{"compound": "L10 NiCu", "method": "DFT-r2SCAN", "relative change in cell parameter a (%) for a relative volume change of 1%": 0.34, "% change in c per 1% change in cell volume": 0.32}
{"compound": "Cs₅CdNi₄F₁₅", "space_group": "No. 194", "method": "r2SCAN+U", "relative change in cell parameter a (%) for a relative volume change of 1%": 0.39, "% change in c per 1% change in cell volume": 0.23}
{"compound": "SrGe₂O₅", "space_group": "No. 64", "method": "DFT-r2SCAN", "relative change in cell parameter a (%) for a relative volume change of 1%": 0.20, "percent change in lattice parameter b per 1% change in volume": 0.26, "% change in c per 1% change in cell volume": 0.54}
{"compound": "Sr₃Mn₂FeO₉", "space_group": "No. 164", "method": "r2SCAN+U", "relative change in cell parameter a (%) for a relative volume change of 1%": 0.33, "% change in c per 1% change in cell volume": 0.34}
{"compound": "BaPdIrO₆", "space_group": "No. 149", "method": "DFT-r2SCAN", "relative change in cell parameter a (%) for a relative volume change of 1%": 0.21, "% change in c per 1% change in cell volume": 0.59}
{"compound": "Sr₂GdMoO₆", "space_group": "No. 14", "method": "r2SCAN+U", "relative change in cell parameter a (%) for a relative volume change of 1%": 0.33, "percent change in lattice parameter b per 1% change in volume": 0.33, "% change in c per 1% change in cell volume": 0.34}
{"compound": "Ba₃YIr₂O₉", "space_group": "No. 194", "method": "DFT-r2SCAN", "relative change in cell parameter a (%) for a relative volume change of 1%": 0.37, "% change in c per 1% change in cell volume": 0.26}
{"compound": "PbNiF6", "space_group": "R-3", "method": "r2SCAN+U", "relative change in cell parameter a (%) for a relative volume change of 1%": 0.52, "% change in c per 1% change in cell volume": -0.03}
{"compound": "CuBe₂GaTe₄", "space_group": "No. 121", "method": "r2SCAN+rVV10", "relative change in cell parameter a (%) for a relative volume change of 1%": 0.34, "% change in c per 1% change in cell volume": 0.32}
{"compound": "double perovskite calcium orthotellurate", "method": "DFT-r2SCAN", "relative change in cell parameter a (%) for a relative volume change of 1%": 0.34, "percent change in lattice parameter b per 1% change in volume": 0.28, "% change in c per 1% change in cell volume": 0.39}
{"compound": "3R-molybdenum diselenide", "space_group": "No. 160", "method": "r2SCAN+rVV10", "relative change in cell parameter a (%) for a relative volume change of 1%": 0.11, "% change in c per 1% change in cell volume": 0.79}
{"compound": "TeSe₂", "space_group": "No. 166", "method": "r2SCAN+rVV10", "relative change in cell parameter a (%) for a relative volume change of 1%": 0.16, "% change in c per 1% change in cell volume": 0.69}
{"compound": "Ca2B2O5", "space_group": "P212121", "method": "DFT-r2SCAN", "relative change in cell parameter a (%) for a relative volume change of 1%": 0.51, "percent change in lattice parameter b per 1% change in volume": 0.23, "% change in c per 1% change in cell volume": 0.26}
{"compound": "Hf₂Hg", "space_group": "No. 139", "method": "DFT-r2SCAN", "relative change in cell parameter a (%) for a relative volume change of 1%": 0.30, "% change in c per 1% change in cell volume": 0.40}
{"compound": "Na₂GeTeO₆", "space_group": "No. 163", "method": "DFT-r2SCAN", "relative change in cell parameter a (%) for a relative volume change of 1%": 0.19, "% change in c per 1% change in cell volume": 0.62}
{"compound": "bismuth(III) telluride (Bi₂Te₃)", "space_group": "No. 164", "method": "r2SCAN+rVV10", "relative change in cell parameter a (%) for a relative volume change of 1%": 0.23, "% change in c per 1% change in cell volume": 0.54}
{"compound": "strontium orthovanadate (Sr₃V₂O₈)", "space_group": "No. 166", "method": "DFT-r2SCAN", "relative change in cell parameter a (%) for a relative volume change of 1%": 0.43, "% change in c per 1% change in cell volume": 0.13}
{"compound": "palmierite-type tribarium phosphate", "method": "DFT-r2SCAN", "relative change in cell parameter a (%) for a relative volume change of 1%": 0.33, "% change in c per 1% change in cell volume": 0.34}
{"compound": "RhTaO₄", "space_group": "No. 109", "method": "DFT-r2SCAN", "relative change in cell parameter a (%) for a relative volume change of 1%": 0.35, "% change in c per 1% change in cell volume": 0.30}
{"compound": "ScFe2Si2", "space_group": "Pbcm", "method": "DFT-r2SCAN", "relative change in cell parameter a (%) for a relative volume change of 1%": 0.34, "percent change in lattice parameter b per 1% change in volume": 0.28, "% change in c per 1% change in cell volume": 0.38}
{"compound": "YCuZnAs2", "space_group": "P3m1", "method": "DFT-r2SCAN", "relative change in cell parameter a (%) for a relative volume change of 1%": 0.32, "% change in c per 1% change in cell volume": 0.35}
{"compound": "petedunnite (CaZnSi2O6)", "space_group": "C2/c", "method": "DFT-r2SCAN", "relative change in cell parameter a (%) for a relative volume change of 1%": 0.34, "percent change in lattice parameter b per 1% change in volume": 0.43, "% change in c per 1% change in cell volume": 0.34}
{"compound": "Pb₃ZrTi₂O₉", "space_group": "No. 25", "method": "DFT-r2SCAN", "relative change in cell parameter a (%) for a relative volume change of 1%": -0.04, "percent change in lattice parameter b per 1% change in volume": -0.03, "% change in c per 1% change in cell volume": 1.07}
{"compound": "Sn₂Nb₂O₇", "space_group": "No. 12", "method": "DFT-r2SCAN", "relative change in cell parameter a (%) for a relative volume change of 1%": 0.02, "percent change in lattice parameter b per 1% change in volume": 0.83, "% change in c per 1% change in cell volume": 0.16}
{"compound": "PZT 50/50 (Pb₂ZrTiO₆)", "space_group": "No. 8", "method": "DFT-r2SCAN", "relative change in cell parameter a (%) for a relative volume change of 1%": 0.56, "percent change in lattice parameter b per 1% change in volume": 0.31, "% change in c per 1% change in cell volume": 0.12}
{"compound": "Sr₂BN₂Cl", "space_group": "No. 62", "method": "DFT-r2SCAN", "relative change in cell parameter a (%) for a relative volume change of 1%": 0.34, "percent change in lattice parameter b per 1% change in volume": 0.40, "% change in c per 1% change in cell volume": 0.26}
{"compound": "copper(II) hexafluoroarsenate (Cu(AsF₆)₂)", "space_group": "No. 2", "method": "r2SCAN+rVV10", "relative change in cell parameter a (%) for a relative volume change of 1%": 0.43, "percent change in lattice parameter b per 1% change in volume": 0.18, "% change in c per 1% change in cell volume": 0.40}
{"compound": "Ca2HfO4", "space_group": "Pbca", "method": "DFT-r2SCAN", "relative change in cell parameter a (%) for a relative volume change of 1%": 0.37, "percent change in lattice parameter b per 1% change in volume": 0.24, "% change in c per 1% change in cell volume": 0.39}
{"compound": "C40 niobium disilicide", "method": "DFT-r2SCAN", "relative change in cell parameter a (%) for a relative volume change of 1%": 0.37, "% change in c per 1% change in cell volume": 0.26}
{"compound": "silver metaborate (AgBO₂)", "space_group": "No. 122", "method": "DFT-r2SCAN", "relative change in cell parameter a (%) for a relative volume change of 1%": 0.30, "% change in c per 1% change in cell volume": 0.40}
{"compound": "BaHf(BO₃)₂", "space_group": "No. 167", "method": "DFT-r2SCAN", "relative change in cell parameter a (%) for a relative volume change of 1%": 0.09, "% change in c per 1% change in cell volume": 0.82}
{"compound": "HfAu₃", "space_group": "No. 59", "method": "DFT-r2SCAN", "relative change in cell parameter a (%) for a relative volume change of 1%": 0.33, "percent change in lattice parameter b per 1% change in volume": 0.43, "% change in c per 1% change in cell volume": 0.24}